Crystal & Space group & System & Functional & Remark & Result & lab value \\
\hline
Sn2SeS & Pmc21 & - & vdW-DF3-opt2 & - & mean atomic volume 26 A^3/atom & - \\
Li6MgBr6Cl2 & Fm-3m & - & r2SCAN & - & E_f -1.8 eV per atom & - \\
LiIrSi4 & I4/mcm & - & r2SCAN & - & E_f -0.3 eV per atom & - \\
Na2YbCdSb2 & Pmc21 & - & r²SCAN+rVV10 & - & theoretical density 5.89 g/cm³; formation energy with respect to competing phases -14 meV atom⁻¹; E_coh 2.62 eV per atom & - \\
LaOCl & R-3m & - & r2SCAN & with a line 92% as strong at 342 cm⁻¹ & position of the strongest Raman peak between 120 and 400 cm⁻¹ 141 cm^-1 & - \\
YNb4TcRu4 & R-3m & - & r²SCAN with the coupling to phonons & - & electronic specific heat coefficient γ calculated with r2SCAN 41.18 mJ/(mol K²) & - \\
ZrRhSb & P63mc & - & r2SCAN & - & E_f -0.9 eV per atom & - \\
Be3ZnPo4 & R3m & - & r²SCAN, of the electrons alone & - & refractive index n 3.001; birefringence Δn 0.005 & - \\
Sb2Se3 & P63mc & - & r²SCAN+rVV10 & - & theoretical density 4.47 g/cm³; formation energy with respect to competing phases 148 meV atom⁻¹; E_coh 2.88 eV per atom & Sb2Se3 (Pnma): cohesive energy 2.82 eV per atom (heats of formation); Sb2Se3 (orthorhombic, Pnma): density 5.81 g/cm³ \\
KSr2Cu2I2 & P-6m2 & wavelength: 633, thickness: 10 & r2SCAN & - & CIE 1976 a,b chroma 23; α_sol (flat surface) 63 %; VLT of a 10 nm film 64 %; width of the hyperbolic energy window 0.65 eV & - \\
3C-BaOsO3 & - & - & r2SCAN & - & transparency bandwidth above the lowest plasmon energy 1.57 eV; width of the hyperbolic energy window 0.00 eV; CIE 1976 a,b chroma 20; L* 31; redness (a*) -6; b* component in CIE L*a*b* color space -19 & - \\
CaLa5Al2 & Amm2 & - & r2SCAN & - & net magnetic moment μ 0.0 μB per atom & - \\
Tc3Ge7 & Cmcm & no spin & r2SCAN & - & theoretical density 8.32 g/cm³; E_coh 4.73 eV per atom; electronic density of states at the Fermi level N(EF) 0.169 per eV per atom & - \\
AlOBr & Pmmn & - & r²SCAN+rVV10 with independent particles and G0W0's gap, at 230 nm & - & birefringence Δn at 230 nm for a photon energy below the direct gap 0.227; refractive index at 230 nm (for photon energies below the direct gap) 1.93 & - \\
kalsilite (KAlSiO4) & P63 & - & r²SCAN+rVV10 & - & calculated band gap 5.1 eV & - \\
Ba5Ta4S15 & C2/m & - & r²SCAN+rVV10 & - & net magnetic moment μ 0.0 μB per atom & - \\
TaNb5As4Se10 & I4mm & - & HSE06 & - & mean atomic volume 19 A^3/atom & - \\
ScTe4 & P4/mcc & - & PBEsol with the coupling to phonons & - & Sommerfeld coefficient 5.68 mJ/(mol K²) & - \\
Ca4GeS5 & P21/m & - & r²SCAN+rVV10 & - & net magnetic moment μ 0.0 μB per atom & - \\
InSnSBr & Pmn21 & - & r²SCAN+rVV10 & - & net magnetic moment μ 0.0 μB per atom & - \\
CaAgCl3 & R-3c & - & r²SCAN+rVV10 & - & theoretical density 3.29 g/cm³; formation energy with respect to competing phases 40 meV atom⁻¹; E_coh 3.78 eV per atom & - \\
NaZnF3 & R3c & - & r2SCAN & - & theoretical density 4.05 g/cm³; formation energy with respect to competing phases 11 meV atom⁻¹; E_coh 3.80 eV per atom & - \\
A15 Nb3Bi & - & - & r2SCAN & - & net magnetic moment μ 0.0 μB per atom & - \\
Sr2Pt & Pnma & - & r2SCAN & - & spectrally averaged (700–1350 nm) volume-normalised absorption of a small nanosphere in water 5.7 μm² per μm³; spectrally averaged (400–700 nm) volume-normalised absorption of a small nanosphere in water 32.7 μm² per μm³ & - \\
ThTl & Fm-3m & - & r2SCAN & - & theoretical density 10.92 g/cm³; formation energy with respect to competing phases 238 meV atom⁻¹; E_coh 4.03 eV per atom; electronic density of states at the Fermi level N(EF) 1.09 per eV per atom & - \\
LiNiIn2 & Fm-3m & - & r2SCAN & - & mean atomic volume 16 A^3/atom & - \\
In4Nb2O7 & P-3m1 & - & r²SCAN, averaged at 300 K & - & avg. mh* 0.67 m_0 & - \\
CaAl2As2 & R-3m & - & HSE06 & - & calculated band gap 0.7 eV & - \\
beta-K2SO4-type Cs2SeO4 & - & - & HSE06 & - & calculated band gap 6.2 eV & - \\
ZrNI & Ama2 & - & r²SCAN+rVV10 & - & E_f -1.7 eV per atom & - \\
LuAl3O6 & R3 & - & r2SCAN & - & mean atomic volume 10 A^3/atom & - \\
Pd2Bi2Sb & R3m & - & PBEsol & - & ωln 4.4 meV; λL (clean limit) 51 nm; ξ_clean 303 nm; Fermi-surface variation of the superconducting energy gap Δ 22 %; product λ⟨ω²⟩ of EPC constant and mean square phonon frequency 47 meV² & - \\